First-principles data

Calculations on amorphous Co66B29Y5 with DFT-r2SCAN (remark: a learned potential made the glass; the density missed its lab check) yield a mean coordination by solid-angle shells of 11.755 and a mean bond length by solid-angle shells of 2.407 Å.
Calculations on a-Fe₆₂Y₂₅B₁₃ with DFT-r2SCAN (remark: a learned potential made the glass; the density missed its lab check) yield a mean coordination by solid-angle shells of 11.530 and a mean bond length by solid-angle shells of 2.756 Å.
Calculations on a-Zr₆₀B₂₆Ta₁₄ with DFT-r2SCAN (remark: a learned potential made the glass; the density missed its lab check) yield a mean coordination by solid-angle shells of 11.637 and a mean bond length by solid-angle shells of 2.937 Å.
Calculations on a-Fe₇₁B₁₉W₁₀ with DFT-r2SCAN (remark: a learned potential made the glass; the density missed its lab check) yield a mean coordination by solid-angle shells of 12.310 and a mean bond length by solid-angle shells of 2.503 Å.